Computed values

Formula	Symmetry	Case	Theory	Result	experiment
MoO2Cl2	Cmc21	-	r2SCAN with independent particles and HSE06's gap	Abbe number 10.5; spread of the onset of absorption between polarisations 0.25 eV; electronic permittivity by independent particles 4.50; limiting solar efficiency of a film 500 nm thick 1.1 %; absorption coefficient at 589 nm 0.00 per μm	-
AgAlP2S6	P-31c	-	MPB, on r2SCAN with the gap of HSE06	shortest wavelength at which a waveguide's dispersion is anomalous 653 nm	-
TiTe3	P21/m	(10-1) surface	r2SCAN+rVV10	work function 4.59 eV	-
SiO2	C2	(001) surface	r²SCAN	surface energy 0.95 J/m²	SiO2 (amorphous): mean surface energy 0.27 J/m² (surface enthalpy)
SnGeSe2	R3m	temperature: 300, bands: hse06, carriers: holes, doping: 19	perturbation theory (r2SCAN)	electronic permittivity, as AMSET was given it 28.5	-
BiIn7Sb2Te6	P1	-	HSE06	calculated band gap 1.02 eV	-
TaO(PO4)	Cc	-	r2SCAN, of the electrons alone, at long wavelengths	birefringence 0.282; refractive index 1.919	-
Ag2ZnSiTe4	I-42m	-	HSE06	calculated least direct gap 0.96 eV; density 5.64 g/cm³; energy above competing phases 15 meV/atom	-
PbGaSbO6	P4_2nm	-	r²SCAN	density 7.75 g/cm³; energy above competing phases 15 meV/atom; cohesive energy 4.31 eV/atom	-
hexagonal YGaO3	P6_3cm	-	r²SCAN	electronic permittivity by r2SCAN 3.90	-
CsRbHfMoN4	P213	temperature: 300	Boltzmann equation in PET-MAD, on a structure that the potential relaxed and DFT didn't	mean lattice thermal conductivity at 300 K by the Boltzmann equation in a learned potential 0.90 W/(m K); lattice thermal conductivity in its best direction at 300 K by the Boltzmann equation in a learned potential 0.90 W/(m K); lattice thermal conductivity in its worst direction at 300 K by the Boltzmann equation in a learned potential 0.90 W/(m K); ratio of the best direction's lattice thermal conductivity to the worst's at 300 K by the Boltzmann equation in a learned potential 1.00; mean lattice thermal conductivity with one isotope of each element at 300 K by the Boltzmann equation in a learned potential 0.90 W/(m K); mean width of the phonons, as a share of their frequency, at 300 K by the Boltzmann equation in a learned potential 7.22 %	-
SrPbTi2S6	P2_1/m	-	HSE06	calculated least direct gap 1.15 eV	-